Simulation summary

We ran DFT (PBEsol) on trigonal Fr2HfF6 (P-3m1, trigonal) and found that its shear modulus (Hill average) is 9.68 GPa, its Young's modulus (Hill average) is 25.28 GPa, its elastic constant C11 is 39.46 GPa, its elastic constant C12 is 18.44 GPa and its elastic constant C13 is 14.61 GPa.

When Ni2AgAu (P2/m) is calculated with EAM (force field), the shear modulus (Hill average) is 37.13 GPa, the Young's modulus (Hill average) is 102.4 GPa, the Poisson's ratio (Hill average) is 0.379, the longitudinal speed of sound in a polycrystal is 3.950 km/s, the transverse speed of sound in a polycrystal is 1.745 km/s and the elastic Debye temperature is 241.2 K.

We ran rVV10 on Zr6Se3S (Amm2) and found that its shear modulus (Hill average) is 45.65 GPa, its Young's modulus (Hill average) is 111.4 GPa, its highest zone-centre vibration of the computed cell is 275.3 cm⁻¹, its energy of mixing from Zr3Se2 and Zr3S2 in the I4/mmm structure is 8.286 meV/atom, its Poisson's ratio (Hill average) is 0.220 and its longitudinal speed of sound in a polycrystal is 4.537 km/s.

We ran DFT (PBEsol) on cubic KPd2H (Fd-3m, cubic) and found that its shear modulus (Hill average) is 19.94 GPa, its Young's modulus (Hill average) is 54.70 GPa, its elastic constant C11 is 94.16 GPa, its elastic constant C12 is 59.25 GPa, its elastic constant C44 is 21.80 GPa and its Poisson's ratio (Hill average) is 0.371.

We ran EAM (force field) on tetragonal Ti8Ni2AgPd (I4/mmm, tetragonal) and found that its shear modulus (Hill average) is 34.28 GPa, its Young's modulus (Hill average) is 93.22 GPa, its highest zone-centre vibration of the computed cell is 292.4 cm⁻¹, its energy of mixing from Ti4NiPd and Ti4NiAg in the P4/mmm structure is 4.714 meV/atom, its Poisson's ratio (Hill average) is 0.360 and its longitudinal speed of sound in a polycrystal is 5.098 km/s.

When monoclinic TaRe3 (P2/m, monoclinic) is calculated with PET-MAD-S 1.6 (machine-learned potential), the shear modulus (Hill average) is 91.57 GPa, the Young's modulus (Hill average) is 242.7 GPa, the Poisson's ratio (Hill average) is 0.325, the longitudinal speed of sound in a polycrystal is 4.216 km/s, the transverse speed of sound in a polycrystal is 2.146 km/s and the elastic Debye temperature is 287.5 K.

When Sc4GaN5 (Immm) is calculated with PET-OMAD-S (machine-learned potential), the shear modulus (Hill average) is 142.0 GPa, the Young's modulus (Hill average) is 343.3 GPa, the Poisson's ratio (Hill average) is 0.209, the longitudinal speed of sound in a polycrystal is 8.871 km/s, the transverse speed of sound in a polycrystal is 5.383 km/s and the elastic Debye temperature is 800.5 K.

We ran PET-OMat-S (machine-learned potential) on Y4Hf3ZrBi4 (C2/m) and found that its shear modulus (Hill average) is 35.13 GPa, its Young's modulus (Hill average) is 91.36 GPa, its Poisson's ratio (Hill average) is 0.300, its longitudinal speed of sound in a polycrystal is 3.598 km/s, its transverse speed of sound in a polycrystal is 1.921 km/s and its elastic Debye temperature is 214.5 K.